Calculated properties

1. SiH2N(CH3)2/Mo(111): rev-vdW-DF2 d(N_ads–Mo_surf), shortest 2.29 angstrom, d(Si_ads–Mo_surf), shortest 2.49 angstrom, d(H_ads–Mo_surf), shortest 1.92 angstrom, C–N bond length in the adsorbate 1.48 angstrom, N–Si bond length in the adsorbate 1.85 angstrom, Si–H bond length in the adsorbate 1.66 angstrom